{"compound": "PtAsCu₆", "space_group": "Fm3̄m", "system": "Hg substituting for Pt, substitution level 1/4", "method": "DFT (PBEsol)", "density of states within about 0.4 eV of the Fermi level [states/eV per atom]": 0.374}
{"compound": "CoRu", "space_group": "P4/mmm", "method": "DFT (PBE)", "remark": "doubtful", "magnetic moment [μB per atom]": 0.22}